DFT-r2SCAN run on cubic vanadium cobalt antimonide (VCoSb) in F-43m, no. 216 finished: d ln M/d ln V = 3.88, B = 124 GPa